Computed values

gas-phase reaction Ni(acac)2 → Ni(acac)(CH3) + CH3C(O)CHCO, acac: acetylacetonate by CCSD(T)//PBE0-D3(BJ) (remark: not checked against measurements; a ground state's spin is unsure; the program warned about an electronic state) → reaction enthalpy at 298 K 302.3 kJ/mol
Ti-doped rocksalt GaN with Ti on 18.8% of cation sites and charge-compensating cation vacancies on 6.25%, relaxed lattice parameters and positions (zero stress), one Ga36Ti9N48 SQS, no configurational averaging by r2SCAN+rVV10 (remark: this method missed its lab check) → energy relative to the wurtzite phase 480.3 meV per formula unit
wurtzite-type AlN with gadolinium substituted on 16.7% of the cation sites, (0001) film, equibiaxial strain +1%, one SQS realization (Al40Gd8N48), single polarization domain by r²SCAN (remark: not checked against measurements) → elastic constant C11 300 GPa, elastic constant C12 123 GPa, elastic constant C13 110 GPa, elastic constant C33 285 GPa, elastic constant C44 97 GPa
ordered inverse spinel SnZn2O4 (space group P4122), point defect Ca_Zn, 4c Wyckoff site, 4 O neighbors, mean distance 1.99 Å by r2SCAN with HSE06 band edges → only stable charge 0.00 e
SiOCH model surface of methylated a-SiO2 (2.8 Si-CH3/nm², 1.4 OH/nm²), reaction O-H* + Ru(EtCp)(NC4H4) → O-Ru(EtCp)* + pyrrole (Ru(EtCp)(NC4H4) = (ethylcyclopentadienyl)(pyrrolyl)ruthenium) at a full inhibitor layer of bis(dimethylamino)dimethylsilane (bound by SiMe2(NMe2)2 + H* → SiC4H12N* + C2H7N; 0.7 per nm²), lateral cell area 1.45 nm², under 10 Pa of gas by transition-state theory on rev-vdW-DF2//r2SCAN+rVV10 (remark: not checked against measurements; one patch of a glass that a learned potential made; the slab may have a lower form; with estimated vibrations) → Arrhenius activation energy of desorption of the gaseous product (250 °C) 0.69 eV, log10 of the rate constant of desorption of the gaseous product in s⁻¹ (250 °C) 10.8
amorphous oxide of In and Ga in the atomic ratio 3:1, O atom (bonded to 4 In; 2.88 Å from the defect) at an O vacancy holding one H (charge +1; as H on metal; the missing O was bonded to 3 In and 1 Ga; nearest metals Ga at 1.8 Å, In at 2.3 Å, In at 2.4 Å, In at 2.8 Å and In at 3.7 Å) by r²SCAN (remark: not checked against measurements; a learned potential made the glass; without the cell's charged background, about 0.2 eV higher per unit of positive charge; with the core hole its sign may differ) → initial-state O 1s binding-energy shift (relative to its element's mean in the defect-free film) 0.20 eV, initial-state O 1s binding-energy shift (relative to the same atom without the defect) 0.15 eV
reaction Hdmpd* → dmpd* + H* on Ru(10-11), Hdmpd: 2,4-dimethyl-1,3-pentadiene, dmpd: 2,4-dimethylpentadienyl by non-spin-polarized r2SCAN+rVV10//rev-vdW-DF2 (remark: the same calculation in rev-vdW-DF2 missed its lab check; these minima needn't be the lowest) → forward barrier from the local minimum just before the transition state 0.009 eV, reverse barrier from the local minimum just after the transition state 0.482 eV
3C-SiC, N_C–V_Si complex, 3C polytype, charge 0, spin 3/2, about C3v symmetry, nucleus: Si with 4 C at 1.88 to 1.89 Å, 4.6 Å from the atom with the most spin, mean of 3 alike by HSE06 (remark: a state with opposed spins is lower; not HSE06's ground state; the isotropic part lacks core polarization) → principal ²⁹Si hyperfine value (smallest in size) -1.59 MHz, principal ²⁹Si hyperfine value (middle in size) -1.66 MHz, principal ²⁹Si hyperfine value (largest in size) -2.99 MHz
tungsten silicide (WSi2) (space group I4/mmm), point defect Pt_W, rich conditions defined by equilibrium with the elemental solids or by vacancy formation energies falling to zero, other intermetallic or compound phases disregarded by r²SCAN (remark: not checked against measurements; may not be converged with the cell's size) → solution energy (W-rich, Pt from bulk Pt) 2.08 eV, solution energy (Si-rich, Pt from bulk Pt) 1.15 eV
a-Al2O3 with a surface OH coverage of 7.2 per nm², reaction O-H* + Mo(NMe2)4 → O-Mo(NMe2)3* + HNMe2 (Mo(NMe2)4 = tetrakis(dimethylamido)molybdenum) at a full inhibitor layer of bis(dimethylamino)dimethylsilane (bound by SiMe2(NMe2)2 + H* → SiC4H12N* + C2H7N; 1.8 per nm²), less one molecule per cell,, simulation cell cross-section 1.11 nm² by rev-vdW-DF2//r2SCAN+rVV10 (remark: not checked against measurements; an unconfirmed saddle; its electronic state is in doubt; one patch of a glass that a learned potential made; the slab has a lower form) → activation barrier (from the adsorbed state) 0.54 eV
SiH3I bound to the Si-terminated (210) face of HfSi (unit cell with b < c < a) by rev-vdW-DF2 (remark: this method missed its lab check; some starts fell apart, so it may be short-lived) → adsorption energy (negative if bound) -1.96 eV, formation energy (against SiH4(g), HI(g) and H2(g)) -2.62 eV
H-containing amorphous SiOCN (11 at.% H, simulated as Si40O40N18C10H14), reaction Si-N + HCl → Si-Cl + H-N of one molecule with one Si-N bond, one site chosen for a low TS energy: bond length 1.72 Å, Si under attack bound to 1 O and 3 N, departing N bound to 1 H and 2 Si at 116° and 116° from the bond by PBE0-D3(BJ) on r2SCAN+rVV10 geometries (remark: the same calculation in r2SCAN+rVV10 missed its lab check on reaction energies; the glass is a bond-switching model; the attacked bond doesn't fully break) → reaction energy (from the free gas and the empty glass, negative if favourable) -0.59 eV
the gas-phase reaction Rh(EtCp)(cod) → RhH(cod) + cyclo[C(CHCH3)CHCHCHCH], cod: 1,5-cyclooctadiene by RPBE//PBE0-D3(BJ) (remark: the same calculation in ωB97M-V missed its lab check on main-group barriers) → activation enthalpy at 298 K (one step) 285.7 kJ/mol
oxygen vacancy near the a-SiO2/a-InGaZnO4 interface (model 2), at a depth of 4.4 Å in amorphous SiO2 from interface 1, 2-fold coordinated by Si by HSE06 (remark: one site in one model; a nearby site is lower; a lower state of another sort isn't counted; not converged with the cell's size; this method missed its lab check; includes rebonding) → mass-weighted displacement ΔQ between the charge states (+2/0) 12.9 amu^½ Å
the reaction OH* → H* + O* on Mo(110) precovered with 10.7 O per nm², 1.12 nm² cell by harmonic transition-state theory on RPBE//rev-vdW-DF2 (remark: the layer rearranges into a lower form than its reference; the layer has a lower arrangement that the search missed) → log10 of the backward rate constant in s⁻¹ (300 °C, per site at unit coverages) -1.4
the gas-phase reaction InCl(OiPr)2 → In(OiPr)2 + Cl by PBE0-D3(BJ) → In-Cl distance to the leaving ligand in the reactant 2.318 Å, total Wiberg-Mayer bond order to the leaving ligand 0.90, relaxed force constant of the bond that breaks 207 N/m, Bader charge on the leaving ligand in the reactant -0.59 e, electronic dissociation energy to unrelaxed fragments 381 kJ/mol